Within HSE, V_O near the interface of orthorhombic Hf0.5Zr0.5O2 with its (100) face on amorphous Al2O3 (site in the amorphous Al2O3 film, 0.0 Å off interface 1, bonds to 2 aluminum, 1 hafnium and 1 zirconium) (remark: one site in one model; the glass itself may hold the carrier; this method missed its lab check) is found to have a vertical level above valence band of orthorhombic Hf0.5Zr0.5O2 (charge -1 to 0) of 4.23 eV, a relaxation energy after the vertical transition (charge -1 to 0) of 1.06 eV and a mass-weighted displacement ΔQ between the charge states (0/-1) of 2.9 amu^½ Å.